Crystal & Space group & System & Functional & Remark & Surface energy σ [J m⁻²] \\
\hline
Zn$_4$ScLa$_3$ & P4/mmm, No. 123 & (110) surface plane, 4.9-Å-thick slab & HSE03 & doubtful: it includes the strain energy of another functional's geometry & 0.88 \\
Ga$_4$N$_3$As & Cm, No. 8 & (010) surface plane, 6.7-Å-thick slab & r²SCAN & - & 0.63 \\
Al$_5$NiCo$_4$ & P4/mmm, No. 123 & (110) surface plane, 6.0-Å-thick slab & SG4 & doubtful: it includes the strain energy of another functional's geometry & 2.39 \\
Pb$_2$SSe & I4$_1$/amd, No. 141 & (110) surface plane, 10.6-Å-thick slab & HSE06 & doubtful: it includes the strain energy of another functional's geometry & 0.44 \\
CuPt$_4$ & R$\bar{3}$m, No. 166 & (10$\bar{1}$1) surface plane, 9.4-Å-thick slab & BEEF-vdW & doubtful: it includes the strain energy of another functional's geometry & 1.80 \\
LaCaSe$_2$ & I4$_1$/amd, No. 141 & (001) surface plane, 14.8-Å-thick slab & PBEsol & - & 0.51 \\
In$_3$CuAgAu & C2/m, No. 12 & (110) surface plane, 14.1-Å-thick slab & vdW-DF-cx & doubtful: it includes the strain energy of another functional's geometry & 0.94 \\
Sn$_3$Cu$_2$ & P6$_3$/mmc, No. 194 & (0001) surface plane, 12.6-Å-thick slab & r²SCAN & - & 0.66 \\
NiCo$_2$VSi$_5$ & P3m1, No. 156 & (11$\bar{2}$0) surface plane, 5.6-Å-thick slab & BEEF-vdW & doubtful: it includes the strain energy of another functional's geometry & 1.95 \\
Ti$_5$Se$_4$ & I4/m, No. 87 & (001) surface plane, 3.4-Å-thick slab & PET-OMat-S (machine-learned potential) & - & 1.11 \\
SnNiCuAg & R$\bar{3}$m, No. 166 & (10$\bar{1}$0) surface plane, 6.3-Å-thick slab & HSE06 & doubtful: it includes the strain energy of another functional's geometry & 1.20 \\
ZnRu$_2$W & Fm$\bar{3}$m, No. 225 & (110) surface plane, 8.6-Å-thick slab & PBEsol & - & 2.77 \\
SnScO$_2$ & R$\bar{3}$m, No. 166 & (11$\bar{2}$0) surface plane, 4.8-Å-thick slab & r²SCAN & - & 1.29 \\
Ta$_2$ZrC & Cmmm, No. 65 & (100) surface plane, 4.8-Å-thick slab & r²SCAN+rVV10 & doubtful: it includes the strain energy of another functional's geometry & 2.52 \\
U$_3$Si & I4/mcm, No. 140 & (101) surface plane, 4.8-Å-thick slab & PET-OMat-S (machine-learned potential) & - & 1.52 \\
CoFeTa$_4$ & I422, No. 97 & (100) surface plane, 9.0-Å-thick slab & HSE06 & doubtful: it includes the strain energy of another functional's geometry & 3.14 \\
YSeO3F & P21/m & (010) surface, 14.0 Å film & PBEsol & - & 0.43 \\
CuPbF$_4$ & C2/m, No. 12 & (010) surface plane, 5.7-Å-thick slab & LDA+U & doubtful: it includes the strain energy of another functional's geometry & 0.55 \\
PdBaGe & P2$_1$3, No. 198 & (001) surface plane, 6.7-Å-thick slab & r²SCAN & - & 0.88 \\
Ni$_5$Pd$_4$Fe$_4$ & I4/m, No. 87 & (100) surface plane, 9.4-Å-thick slab & PET-OMat-S (machine-learned potential) & - & 1.90 \\
AgMgBa & P4/nmm, No. 129 & (100) surface plane, 11.7-Å-thick slab & PBEsol & - & 0.58 \\
NbTi$_3$ & Amm2, No. 38 & (010) surface plane, 6.3-Å-thick slab & r²SCAN & - & 2.01 \\
CsCl-type PdCa & Pm$\bar{3}$m, No. 221 & (110) surface plane, 14.7-Å-thick slab & PET-OMat-S (machine-learned potential) & - & 0.64 \\
AgAu$_3$ & P6$_3$/mmc, No. 194 & (0001) surface plane, 4.8-Å-thick slab & SevenNet-l3i5 (machine-learned potential) & - & 0.70 \\
LiC$_2$HO$_2$ & P$\bar{1}$, No. 2 & (010) surface plane, 14.1-Å-thick slab & N12 & - & 0.26 \\
Sn$_4$NiPd & P4/mmm, No. 123 & (101) surface plane, 14.6-Å-thick slab & MACE-MPA-0 (machine-learned potential) & - & 0.53 \\
AlAgAuY & F$\bar{4}$3m, No. 216 & (110) surface plane, 4.8-Å-thick slab & PET-OMAD-S (machine-learned potential) & - & 0.97 \\
CuPd$_3$Fe & Cmcm, No. 63 & (010) surface plane, 8.9-Å-thick slab & HSE06 & doubtful: it includes the strain energy of another functional's geometry & 1.29 \\
TiW2NbO8 & Cmm2 & (010) surface, 10.3 Å film & PET-OMat-S (machine-learned potential) & - & 0.72 \\
AgHgSI & P212121 & (010) surface, 7.6 Å film & HSE06 & - & 0.08 \\
Zn$_2$CdS$_3$ & Cc, No. 9 & (010) surface plane, 5.9-Å-thick slab & PBEsol & - & 0.53 \\
Ir2Ni & Immm & (110) surface, 13.0 Å film & r²SCAN & - & 2.32 \\